DFT results

transition-state theory on rev-vdW-DF2//r²SCAN+rVV10 predicts that the reaction O-[C3H9Si]* + HfCpCl3 → O-Hf(C5H5)Cl2* + [C3H9Si]Cl (HfCpCl3 = trichloro(cyclopentadienyl)hafnium) at a full inhibitor layer of (dimethylamino)trimethylsilane (bound by SiMe3(NMe2) + H* → SiC3H9* + C2H7N; 2.5 per nm²), less one molecule per cell, on a-HfO<sub>2</sub> (6.7 OH/nm²) (1.19 nm² surface unit cell, gas-phase pressure of 10 Pa) (remark: not checked against measurements; one patch of a glass that a learned potential made; with estimated vibrations) has a base-10 logarithm of the per-site net rate in s⁻¹ at 150 °C, assuming no competing reactions of -15.8, a base-10 logarithm of the per-site net rate in s⁻¹ at 250 °C, assuming no competing reactions of -13.4 and a base-10 logarithm of the per-site net rate in s⁻¹ at 350 °C, assuming no competing reactions of -11.7. transition-state theory on r²SCAN+rVV10 gives the reaction O-H* + MoCl5 → O-MoCl4* + HCl at a full inhibitor layer of benzotriazole (bound by benzotriazole + OH* → C6H4N3* + H2O; 2.1 per nm²) on a-SiO<sub>2</sub> (4.1 OH/nm²) (1.45 nm² surface unit cell, gas-phase pressure of 10 Pa) (remark: not checked against measurements; one patch of a glass that a learned potential made; the slab has a lower form; with estimated vibrations) a base-10 logarithm of the per-site net rate in s⁻¹ at 250 °C, assuming no competing reactions of -0.1, a base-10 logarithm of the per-site net rate in s⁻¹ at 400 °C, assuming no competing reactions of -0.2 and a base-10 logarithm of the per-site net rate in s⁻¹ at 550 °C, assuming no competing reactions of -0.3. transition-state theory on optB88-vdW//r²SCAN+rVV10 predicts that the reaction Mo(CO)6 → MoC6O6(NH2)* (in which the surface's Si-N bond parts, with what it took from the surface in brackets) at a full inhibitor layer of butanoic acid (bound by nPrCOOH + NH2* → C4H7O2* + NH3; 4.3 per nm²) on amorphous Si3N4 with 4.3 NH2 and 4.3 NH per nm² (1.16 nm² cell, gas at 10 Pa) (remark: not checked against measurements; an unconfirmed saddle; its edge-sharing tetrahedra may be unusually reactive; one patch of a glass that a learned potential made; the product can fall back, so it assumes a further step that takes 1 s; the slab has a lower form; with estimated vibrations) has a base-10 logarithm of the per-site net rate in s⁻¹ at 150 °C, assuming no competing reactions of -22.2, a base-10 logarithm of the per-site net rate in s⁻¹ at 250 °C, assuming no competing reactions of -19.2 and a base-10 logarithm of the per-site net rate in s⁻¹ at 350 °C, assuming no competing reactions of -18.2. transition-state theory on rev-vdW-DF2//r²SCAN+rVV10 gives the reaction Ru(tmm)(CO)3 → Ru(tmm)(CO)2* + CO (Ru(tmm)(CO)3 = tricarbonyl(trimethylenemethane)ruthenium) at a full inhibitor layer of acetic acid (bound by AcOH + OH* → C2H3O2* + H2O; 5.4 per nm²) on a-Al<sub>2</sub>O<sub>3</sub> (7.2 OH/nm²) (1.11 nm² surface unit cell, gas-phase pressure of 10 Pa) (remark: not checked against measurements; a higher saddle may lie on the way; a surface atom is drawn up, over an unknown barrier; an unconfirmed saddle; one patch of a glass that a learned potential made; the reference layer relaxed to a lower form; the slab has a lower form; with estimated vibrations) a base-10 logarithm of the per-site net rate in s⁻¹ at 150 °C, assuming no competing reactions of -32.3, a base-10 logarithm of the per-site net rate in s⁻¹ at 250 °C, assuming no competing reactions of -26.2 and a base-10 logarithm of the per-site net rate in s⁻¹ at 350 °C, assuming no competing reactions of -22.0. transition-state theory on rev-vdW-DF2//r²SCAN+rVV10 gives the reaction Mo(NtBu)2(NMe2)2 → Mo(NtBu)2(NMe2)* + NMe2* (Mo(NtBu)2(NMe2)2 = bis(tert-butylimido)bis(dimethylamido)molybdenum) on W(110) (clean surface) (1.48 nm² surface unit cell, gas-phase pressure of 10 Pa) (remark: this method missed its lab check on sticking probabilities; a higher saddle may lie on the way; the saddle may be that of another motion) a base-10 logarithm of the per-site net rate in s⁻¹ at 150 °C, assuming no competing reactions of 4.2, a base-10 logarithm of the per-site net rate in s⁻¹ at 250 °C, assuming no competing reactions of 4.1, a base-10 logarithm of the per-site net rate in s⁻¹ at 350 °C, assuming no competing reactions of 4.0 and a base-10 logarithm of the per-site net rate in s⁻¹ at 450 °C, assuming no competing reactions of 3.9. transition-state theory on r²SCAN+rVV10 gives the reaction [C5H7O2]* + Ru(PhEt)(Et-chd) → [C5H7O2]Ru(PhEt)* + Et-chd (Ru(PhEt)(Et-chd) = (1-ethyl-1,4-cyclohexadiene)(ethylbenzene)ruthenium) at a full inhibitor layer of acetylacetone (enol) (bound by Hacac → C5H7O2* + ½ H2; 2.5 per nm²) on Ru(0001) (clean surface) (1.57 nm² surface unit cell, gas-phase pressure of 10 Pa) (remark: not checked against measurements; from a constrained structure, not a true saddle; the constraint may raise the top; the true top may be higher; with estimated vibrations) a base-10 logarithm of the per-site net rate in s⁻¹ at 150 °C, assuming no competing reactions of -19.6, a base-10 logarithm of the per-site net rate in s⁻¹ at 250 °C, assuming no competing reactions of -15.9 and a base-10 logarithm of the per-site net rate in s⁻¹ at 350 °C, assuming no competing reactions of -13.4. transition-state theory on optB88-vdW//r²SCAN+rVV10 gives the reaction MoO2Cl2 → MoO2Cl* + Cl* at a full inhibitor layer of isopropanol (bound by iPrOH → C3H7O* + ½ H2; 3.9 per nm²) on Mo(110) (clean surface) (1.54 nm² surface unit cell, gas-phase pressure of 10 Pa) (remark: not checked against measurements; an upper limit; the inhibitors move aside, over an unknown barrier; with estimated vibrations) a base-10 logarithm of the per-site net rate in s⁻¹ at 250 °C, assuming no competing reactions of 4.2, a base-10 logarithm of the per-site net rate in s⁻¹ at 400 °C, assuming no competing reactions of 4.2 and a base-10 logarithm of the per-site net rate in s⁻¹ at 550 °C, assuming no competing reactions of 4.1.